Compound; Space group; Method; Energy separation between the two highest valence bands [eV]
Rb4Pm3TmS8; R-3m; r2SCAN+rVV10; 0.00
BaSrNF; #160; DFT (r2SCAN); 0.03
Zn2Ni3O8; #12; r2SCAN+U; 0.18
In2HfI6; #148; r2SCAN+rVV10; 0.35
LiTl2PaSe4; #10; r2SCAN+rVV10; 0.51
NdErO2(CN2); #156; DFT (r2SCAN); 0.00
CaY4Si3O13; #173; DFT (r2SCAN); 0.43
KAu3TiSe4; #215; r2SCAN+rVV10; 0.00
scandium(III) telluride; #15; r2SCAN+rVV10; 0.01
Sr2BiGaO6; #14; DFT (r2SCAN); 0.00
Al2Mo3O12; Pbcn; DFT (r2SCAN); 0.00
CsAgYCl5; #15; r2SCAN+rVV10; 0.10
TlIn3F10; Pmma; DFT (r2SCAN); 0.00
Pb2Cu(OH)2Cl3; #142; r2SCAN+rVV10; 0.00
Sr2(PO4)Cl; Pbcm; DFT (r2SCAN); 0.00
Ra2Te3; #2; r2SCAN+rVV10; 0.40